r2SCAN+D3(BJ) predicts that Sb3AsSe6 (P2_1/m) has a unit-cell edge length a of 11.91 angstrom, a b lattice parameter of 3.914 angstrom and a c of 12.46 angstrom.
PBEsol gives Cr3MoFe2 (Amm2) a V/N of 11.8 Å³/atom.
r2SCAN+D3(BJ) gives the point defect As(S) (next to 2 Mo and 1 V) in ZrMo2VS8 (Pmm2) (1/16 substitution) a unit-cell edge length a of 3.276 angstrom, a b lattice parameter of 11.89 angstrom, a c of 5.740 angstrom, a doped-site bond distance d_avg, averaged over the 3 nearest neighbours of 2.522 angstrom and a volumetric strain based on volume per atom of -0.424 %.
r²SCAN gives the point defect Ir(Nb) (6-fold site) in Dion–Jacobson layered perovskite CsSr2Nb3O10 (1/6 substitution) a unit-cell edge length a of 3.924 angstrom, a c of 15.40 angstrom, a doped-site bond distance d_avg, averaged over the 6 nearest neighbours of 1.937 angstrom and a volumetric strain based on volume per atom of -1.048 %.
PBEsol predicts that Cu6InSn (P-6m2) has an electronic density of states near the Fermi level (within about 0.4 eV) of 0.290 states/eV per atom.
WC gives Ba2PbPdO4 (I4/mmm) a formation energy per atom of -1.85 eV atom⁻¹.
PBEsol predicts that RhPtGe (F-43m) has an electronic density of states near the Fermi level (within about 0.4 eV) of 0.377 states/eV per atom.
PBEsol predicts that the point defect Zn(Mg) in BaMgF4 (Cmc2_1) (1/4 substitution) has an energy of substitution of 3.66 eV.
HSE06 gives a neutral Sr vacancy (14-fold site) in Sr5Ge2Sb (Fmmm) (32-atom cell) an electronic density of states near the Fermi level (within about 0.4 eV) of 0.249 states/eV per atom.
r2SCAN+rVV10 gives LaCuNiGe2(100) (P4/nmm) (8.4 Å thick film) a surface energy σ of 1.57 J/m^2.
HSEsol gives GaO (P4_12_12) a calculated minimum direct band gap of 4.841 eV.
r²SCAN gives Si substituting for Al (site 4 of 6) in Al6P3As2Sb (Cm) (1 in 36) a unit-cell edge length a of 13.24 angstrom, a b lattice parameter of 4.000 angstrom, a c of 11.30 angstrom, a doped-site bond distance d_avg, averaged over the 4 nearest neighbours of 2.366 angstrom and a volumetric strain based on volume per atom of -0.344 %.
PBEsol predicts that the neutral point defect Cu(Zn) in Ti6CuZn (P4/mmm) (32-atom supercell, referenced to the pure elements) has a formation enthalpy of 0.56 eV.
HSE06 gives the point defect Hf(Pt) in Cu3Au-type TiPt3 (1/24 substitution) (remark: doubtful) an electronic density of states near the Fermi level (within about 0.4 eV) of 0.404 states/eV per atom.
PBEsol gives a (311)-oriented surface of damiaoite (PtIn2) (7.7 Å thick film) an electronic density of states near the Fermi level (within about 0.2 eV) of 0.517 states/eV per atom.
revM06 predicts that Re substituting for Ga in hexagonal InGaO3 (P63/mmc) (12.5% Re) has a calculated max. energy gap near E_F of 1.810 eV. Measurements on undoped InGaO3 (β-Ga2O3 type, C2/m) find a band gap of 3.3 eV (approximate).
HSE06+D3(BJ) predicts that the point defect Sn(S) in 2H-TaS2 (2.78% Sn-doped) (remark: doubtful: the cell isn't fully relaxed) has an electronic density of states near the Fermi level (within about 0.4 eV) of 0.361 states/eV per atom.
PET-OMat-S (machine-learned potential) predicts that Pt5PdZn4 (P4/mmm) (remark: without LO-TO splitting) has a highest optical phonon frequency at Γ of 209 1/cm.
MVS predicts that the (111) surface of YbTl3 (Pm-3m) (8.2 Å film) has a vacuum work function of 3.62 eV.
HSE06 gives the neutral point defect V(Ca) in CaPdCd (Pnma) (24-atom supercell) an electronic density of states near the Fermi level (within about 0.4 eV) of 0.343 states/eV per atom.
r²SCAN predicts that MgPt4Ni4 (I4/mmm) (remark: doubtful) has a modulus of rigidity (Hill average) of 86.31 GPa, a Young's modulus E in the Hill approximation of 225.5 GPa, a C11 of 304.6 GPa, a C12 of 100.9 GPa, a C13 of 165.6 GPa and a C33 of 279.9 GPa.
HSE06 predicts that WRuCu2 (P4/mmm) has a C33 of 263.1 GPa, a C44 of 112.9 GPa, a polycrystalline Poisson's ratio ν (Hill average) of 0.374, a longitudinal wave speed c_L in a polycrystal of 4.953 km s⁻¹, a polycrystalline transverse sound velocity of 2.221 km s⁻¹ and an elastic Debye temperature θ_D of 315.2 K.
LDA predicts that Be3Cd12AsSe14 (I-4) (remark: doubtful: the moment doesn't fit the electron count, so bands are partly filled on this k-mesh) has a largest atomic spin magnetic moment of 0.136 μ_B.
vdW-DF-C09 predicts that Sr2Ca2S3O (Imm2) has a V/N of 22.6 Å³/atom.